Simulation summary

When a surface Zr atom (bonded to 6 O, and to N of the adsorbate; 0.9 Å below the adsorbate-free surface's top heavy atom; one of 2 alike) beside intact adsorbed Ti(NMe2)4 on bare monoclinic ZrO2(-111) (coverage 0.75 per nm²) is calculated with HSE06 ΔSCF on r2SCAN+rVV10 geometries (remark: its lab check passed, but had no case like this; its calibration, in a metal, may not carry over; less sure for a transition metal in a compound), the binding energy Eb of the zirconium 3d5/2 level with respect to the vacuum level of the surface without adsorbates (calibrated to one measured line) is 186.44 eV.